{"compound": "Ga3Sn5", "space_group": "Cmmm", "system": "119Sn Mössbauer spectrum", "method": "DFT-r2SCAN", "mean isomer shift δ with respect to CaSnO3 or SnO2 [mm/s]": 2.83}
{"compound": "Ho7Co6Sn23", "space_group": "P-3m1, No. 164", "system": "119Sn Mössbauer spectrum", "method": "DFT-r2SCAN", "mean isomer shift δ with respect to CaSnO3 or SnO2 [mm/s]": 2.12}
{"compound": "Sr2PtAu3Sn4", "space_group": "P-4m2, No. 115", "system": "119Sn Mössbauer spectrum", "method": "DFT-r2SCAN", "mean isomer shift δ with respect to CaSnO3 or SnO2 [mm/s]": 1.96}
{"compound": "BaZnSn4", "space_group": "Cmcm, No. 63", "system": "119Sn Mössbauer spectrum", "method": "DFT-r2SCAN", "mean isomer shift δ with respect to CaSnO3 or SnO2 [mm/s]": 2.25}
{"compound": "Sc3Sn4", "space_group": "Cmcm", "system": "119Sn Mössbauer spectrum", "method": "DFT-r2SCAN", "mean isomer shift δ with respect to CaSnO3 or SnO2 [mm/s]": 2.05}
{"compound": "Sr2Ag4GaSn3", "space_group": "P-4m2, No. 115", "system": "119Sn Mössbauer spectrum", "method": "DFT-r2SCAN", "mean isomer shift δ with respect to CaSnO3 or SnO2 [mm/s]": 1.98}
{"compound": "CaRhPdSn2", "space_group": "P4/nmm, No. 129", "system": "119Sn Mössbauer spectrum", "method": "DFT-r2SCAN", "mean isomer shift δ with respect to CaSnO3 or SnO2 [mm/s]": 1.75}
{"compound": "Ca2RhSn8", "space_group": "P4/mmm, No. 123", "system": "119Sn Mössbauer spectrum", "method": "DFT-r2SCAN", "mean isomer shift δ with respect to CaSnO3 or SnO2 [mm/s]": 2.45}
{"compound": "Zr12InSn3", "space_group": "P4/mmm, No. 123", "system": "119Sn Mössbauer spectrum", "method": "DFT-r2SCAN", "mean isomer shift δ with respect to CaSnO3 or SnO2 [mm/s]": 1.47}
{"compound": "Y2Ti3Sn4", "space_group": "Pnma", "system": "119Sn Mössbauer spectrum", "method": "DFT-r2SCAN", "mean isomer shift δ with respect to CaSnO3 or SnO2 [mm/s]": 1.78}
{"compound": "BaSn3", "space_group": "R-3m, No. 166", "system": "119Sn Mössbauer spectrum", "method": "DFT-r2SCAN", "mean isomer shift δ with respect to CaSnO3 or SnO2 [mm/s]": 2.52}
{"compound": "CoNi2Sn4", "space_group": "C2/m", "system": "119Sn Mössbauer spectrum", "method": "DFT-r2SCAN", "mean isomer shift δ with respect to CaSnO3 or SnO2 [mm/s]": 1.94}